reaction Mo((CH3)3CN)2Cl2* + Zn(C2H5)* → Mo((CH3)3CN)2Cl* + Zn(C2H5)Cl* on Mo(110) / harmonic transition-state theory on RPBE//rev-vdW-DF2 (remark: the barrier may be far too high, as the path may not begin at the reactant's lowest pose; only an estimate, as no saddle converged; a reactant or product has no intact minimum) / log10 of the forward reaction rate per site in s⁻¹ at unit coverages and 200 °C: -1.6 / log10 of the forward reaction rate per site in s⁻¹ at unit coverages and 300 °C: 0.7 / log10 of the forward reaction rate per site in s⁻¹ at unit coverages and 400 °C: 2.3
reaction Ru(dmpd)2* + O* → Ru(dmpd)* + CH3C(CH2)CHC(CH3)CH2O* on Ru(0001), dmpd: 2,4-dimethylpentadienyl / harmonic transition-state theory on rev-vdW-DF2 (remark: this method missed its lab check on barriers; only an estimate, as no saddle converged) / log10 of the forward reaction rate per site in s⁻¹ at unit coverages and 200 °C: 5.5 / log10 of the forward reaction rate per site in s⁻¹ at unit coverages and 300 °C: 7.1 / log10 of the forward reaction rate per site in s⁻¹ at unit coverages and 400 °C: 8.2 / log10(k_rev/s⁻¹) at 300 °C, per site at unit coverages: -12.3
the reaction Mo(NH2)(HF)* → Mo(NH2)* + HF* on Mo/N-terminated β-Mo2N(001) / harmonic transition-state theory on r2SCAN+rVV10//rev-vdW-DF2 (remark: the same calculation in rev-vdW-DF2 missed its lab check on barriers; only an estimate, as no saddle converged) / log10 k_fwd (s⁻¹) at 200 °C: 9.5 / log10 k_fwd (s⁻¹) at 300 °C: 10.2 / log10 k_fwd (s⁻¹) at 400 °C: 10.6 / log10(k_rev/s⁻¹) at 300 °C, per site at unit coverages: 10.6
the reaction NbCp2* → Nb(cyclo[CCHCHCHCH])(Cp)* + H* on Si-terminated NbSi2(10-12) / harmonic transition-state theory on optB88-vdW//rev-vdW-DF2 (remark: the same calculation in rev-vdW-DF2 missed its lab check on barriers) / log10 k_fwd (s⁻¹) at 200 °C: 12.1 / log10 k_fwd (s⁻¹) at 300 °C: 12.4 / log10 k_fwd (s⁻¹) at 400 °C: 12.6 / log10(k_rev/s⁻¹) at 300 °C, per site at unit coverages: 4.4
CH₃CH₂CH₃* dissociation to CH₃CH₂CH₂* + H* on the CoSi(100) surface exposing both Co and Si / harmonic transition-state theory on optB88-vdW//rev-vdW-DF2 (remark: the same calculation in rev-vdW-DF2 missed its lab check on barriers) / log10 k_fwd (s⁻¹) at 200 °C: 4.2 / log10 k_fwd (s⁻¹) at 300 °C: 5.5 / log10 k_fwd (s⁻¹) at 400 °C: 6.4 / log10(k_rev/s⁻¹) at 300 °C, per site at unit coverages: 8.0 / log10 of the fraction of gas-phase collisions with the surface that lead to reaction at 300 °C: -5.1
splitting of chemisorbed CH₂CH into adsorbed CH₂C and a hydrogen adatom on Si-terminated TaSi₂(10-12) / harmonic transition-state theory on r2SCAN+rVV10//rev-vdW-DF2 (remark: the same calculation in rev-vdW-DF2 missed its lab check on barriers) / log10 k_fwd (s⁻¹) at 200 °C: 3.8 / log10 k_fwd (s⁻¹) at 300 °C: 5.4 / log10 k_fwd (s⁻¹) at 400 °C: 6.6 / log10(k_rev/s⁻¹) at 300 °C, per site at unit coverages: 4.4
CHC(CF₃)O* → CC(CF₃)O* + H* on Ir(111) / harmonic transition-state theory on rev-vdW-DF2 (remark: this method missed its lab check on barriers) / log10 k_fwd (s⁻¹) at 200 °C: 8.2 / log10 k_fwd (s⁻¹) at 300 °C: 9.1 / log10 k_fwd (s⁻¹) at 400 °C: 9.7 / log10(k_rev/s⁻¹) at 300 °C, per site at unit coverages: 8.7
Al(CH₃CH(CH₂)CH₃)3Br* → Al(CH₃CH(CH₂)CH₃)2Br* + CH₃CH(CH₂)CH₃* on the Al/Sc-terminated Al₃Sc(111) surface / harmonic transition-state theory on r2SCAN+rVV10//rev-vdW-DF2 (remark: the same calculation in rev-vdW-DF2 missed its lab check on barriers) / log10 k_fwd (s⁻¹) at 200 °C: 6.1 / log10 k_fwd (s⁻¹) at 300 °C: 7.2 / log10 k_fwd (s⁻¹) at 400 °C: 8.0 / log10(k_rev/s⁻¹) at 300 °C, per site at unit coverages: 1.4
CF₃CHO* → CF₃CO* + H* on Rh(111) / harmonic transition-state theory on RPBE//rev-vdW-DF2 / log10 k_fwd (s⁻¹) at 200 °C: 11.4 / log10 k_fwd (s⁻¹) at 300 °C: 11.7 / log10 k_fwd (s⁻¹) at 400 °C: 11.8 / log10(k_rev/s⁻¹) at 300 °C, per site at unit coverages: 6.5 / log10 of the fraction of gas-phase collisions with the surface that lead to reaction at 300 °C: -5.7
reaction Ni(Me-amd)* → Ni* + Me-amd* on Al/Ni-terminated NiAl(110) precovered with 5.3 Al(CH3) per nm², 0.94 nm² cell, Me-amd: N,N'-dimethylacetamidinate / harmonic transition-state theory on rev-vdW-DF2 (remark: this method missed its lab check on clean surfaces' barriers; an adsorbed state may be short-lived; the saddle has no imaginary mode on a rigid slab) / log10 k_fwd (s⁻¹) at 200 °C: 7.3 / log10 k_fwd (s⁻¹) at 300 °C: 8.2 / log10 k_fwd (s⁻¹) at 400 °C: 8.9 / log10(k_rev/s⁻¹) at 300 °C, per site at unit coverages: 3.9
the reaction CH2CHCH* → CHCHCH* + H* on Cu(111) / harmonic transition-state theory on rev-vdW-DF2 (remark: this method missed its lab check on barriers) / log10 k_fwd (s⁻¹) at 200 °C: 3.4 / log10 k_fwd (s⁻¹) at 300 °C: 5.1 / log10 k_fwd (s⁻¹) at 400 °C: 6.3 / log10(k_rev/s⁻¹) at 300 °C, per site at unit coverages: 8.2
BO* → B* + O* on Al-terminated Al₃Ta(110) / harmonic transition-state theory on optB88-vdW//rev-vdW-DF2 (remark: the same calculation in rev-vdW-DF2 missed its lab check on barriers) / log10 k_fwd (s⁻¹) at 200 °C: -2.1 / log10 k_fwd (s⁻¹) at 300 °C: 0.4 / log10 k_fwd (s⁻¹) at 400 °C: 2.2 / log10(k_rev/s⁻¹) at 300 °C, per site at unit coverages: 6.7
AlHBr₂* ⟶ AlBr₂* + H* at the Al-terminated (110) facet of γ-phase TiAl / harmonic transition-state theory on RPBE//rev-vdW-DF2 / log10 k_fwd (s⁻¹) at 200 °C: 11.1 / log10 k_fwd (s⁻¹) at 300 °C: 11.5 / log10 k_fwd (s⁻¹) at 400 °C: 11.7 / log10(k_rev/s⁻¹) at 300 °C, per site at unit coverages: 7.9 / log10 of the fraction of gas-phase collisions with the surface that lead to reaction at 300 °C: 0.0
reaction Al(N(CH3)2)2* → Al(N(CH3)2)* + N(CH3)2* on Al-terminated θ-CuAl2(001) / harmonic transition-state theory on rev-vdW-DF2 (remark: this method missed its lab check on barriers; the surface itself rearranges) / log10 k_fwd (s⁻¹) at 200 °C: 5.5 / log10 k_fwd (s⁻¹) at 300 °C: 6.9 / log10 k_fwd (s⁻¹) at 400 °C: 7.8 / log10(k_rev/s⁻¹) at 300 °C, per site at unit coverages: 8.6
reaction MoCl₅* + SiCl₃* → MoCl₄* + SiCl₄* on the Si-terminated tetragonal MoSi₂(112) surface / harmonic transition-state theory on r2SCAN+rVV10//rev-vdW-DF2 (remark: the same calculation in rev-vdW-DF2 missed its lab check on barriers; a lower path, on which other bonds change too, may exist; further bonds break past the saddle) / log10 of the forward reaction rate per site in s⁻¹ at unit coverages and 200 °C: -4.9 / log10 of the forward reaction rate per site in s⁻¹ at unit coverages and 300 °C: -1.8 / log10 of the forward reaction rate per site in s⁻¹ at unit coverages and 400 °C: 0.3 / log10(k_rev/s⁻¹) at 300 °C, per site at unit coverages: 5.1
the reaction SiH3Cl* → SiH3* + Cl* on Si-terminated NiSi2(111) / harmonic transition-state theory on optB88-vdW//rev-vdW-DF2 (remark: the same calculation in rev-vdW-DF2 missed its lab check on barriers) / log10 k_fwd (s⁻¹) at 200 °C: 5.2 / log10 k_fwd (s⁻¹) at 300 °C: 6.3 / log10 k_fwd (s⁻¹) at 400 °C: 7.0 / log10(k_rev/s⁻¹) at 300 °C, per site at unit coverages: -1.2 / log10 of the fraction of gas-phase collisions with the surface that lead to reaction at 300 °C: -5.8
the reaction RuF2* + H* → RuF* + HF* on Ru/Si-terminated CsCl-type RuSi(110) / harmonic transition-state theory on optB88-vdW//rev-vdW-DF2 (remark: the same calculation in rev-vdW-DF2 missed its lab check on barriers) / log10 of the forward reaction rate per site in s⁻¹ at unit coverages and 200 °C: 5.4 / log10 of the forward reaction rate per site in s⁻¹ at unit coverages and 300 °C: 6.7 / log10 of the forward reaction rate per site in s⁻¹ at unit coverages and 400 °C: 7.7 / log10(k_rev/s⁻¹) at 300 °C, per site at unit coverages: 5.9
the reaction CHCC* → CH* + C2* on Si-terminated C49-TiSi2(021) (axes a < c < b) / harmonic transition-state theory on RPBE//rev-vdW-DF2 / log10 k_fwd (s⁻¹) at 200 °C: -3.4 / log10 k_fwd (s⁻¹) at 300 °C: -0.6 / log10 k_fwd (s⁻¹) at 400 °C: 1.5 / log10(k_rev/s⁻¹) at 300 °C, per site at unit coverages: 0.0
CH₃NH₂* dissociation to CH₂NH₂* + H* on the HfN(100) surface exposing both Hf and N / harmonic transition-state theory on RPBE//rev-vdW-DF2 (remark: the program warned about an electronic state) / log10 k_fwd (s⁻¹) at 200 °C: -3.4 / log10 k_fwd (s⁻¹) at 300 °C: -0.7 / log10 k_fwd (s⁻¹) at 400 °C: 1.1 / log10(k_rev/s⁻¹) at 300 °C, per site at unit coverages: -2.3 / log10 of the fraction of gas-phase collisions with the surface that lead to reaction at 300 °C: -12.9
elementary step Ti(NH)I* + H* → Ti(NH)* + HI* on N/Ti-terminated TiN(100) / harmonic transition-state theory on r2SCAN+rVV10//rev-vdW-DF2 (remark: the same calculation in rev-vdW-DF2 missed its lab check on barriers; no saddle, and the path may rise further) / log10 of the forward reaction rate per site in s⁻¹ at unit coverages and 200 °C: -18.2 / log10 of the forward reaction rate per site in s⁻¹ at unit coverages and 300 °C: -12.4 / log10 of the forward reaction rate per site in s⁻¹ at unit coverages and 400 °C: -8.4 / log10(k_rev/s⁻¹) at 300 °C, per site at unit coverages: 13.1
the reaction C2H4* → 2 CH2* on Si-terminated PtSi(011) (axes b < a < c) / harmonic transition-state theory on RPBE//rev-vdW-DF2 / log10 k_fwd (s⁻¹) at 200 °C: -9.2 / log10 k_fwd (s⁻¹) at 300 °C: -5.0 / log10 k_fwd (s⁻¹) at 400 °C: -2.1 / log10(k_rev/s⁻¹) at 300 °C, per site at unit coverages: 7.4 / log10 of the fraction of gas-phase collisions with the surface that lead to reaction at 300 °C: -11.2
reaction Al(iPr-amd)* → Al* + iPr-amd* on Co(0001), iPr-amd: N,N'-diisopropylacetamidinate / harmonic transition-state theory on r2SCAN+rVV10//rev-vdW-DF2 (remark: the same calculation in rev-vdW-DF2 missed its lab check on barriers; DFT didn't follow the whole path) / log10 k_fwd (s⁻¹) at 200 °C: -6.4 / log10 k_fwd (s⁻¹) at 300 °C: -3.4 / log10 k_fwd (s⁻¹) at 400 °C: -1.3 / log10(k_rev/s⁻¹) at 300 °C, per site at unit coverages: 7.9
splitting of chemisorbed SiHI into adsorbed SiH and an iodine adatom on Si-terminated CoSi₂(111) / harmonic transition-state theory on RPBE//rev-vdW-DF2 / log10 k_fwd (s⁻¹) at 200 °C: 7.1 / log10 k_fwd (s⁻¹) at 300 °C: 8.1 / log10 k_fwd (s⁻¹) at 400 °C: 8.8 / log10(k_rev/s⁻¹) at 300 °C, per site at unit coverages: 5.2
reaction W((CH3)3CN)2(N(CH3)2)2* → W(CH3C(CH2)(CH3)N)((CH3)3CN)(N(CH3)2)2* + H* on W(110) / harmonic transition-state theory on optB88-vdW//rev-vdW-DF2 (remark: the same calculation in rev-vdW-DF2 missed its lab check on barriers) / log10 k_fwd (s⁻¹) at 200 °C: 7.5 / log10 k_fwd (s⁻¹) at 300 °C: 8.5 / log10 k_fwd (s⁻¹) at 400 °C: 9.2 / log10(k_rev/s⁻¹) at 300 °C, per site at unit coverages: 2.8 / log10 of the fraction of gas-phase collisions with the surface that lead to reaction at 300 °C: 0.0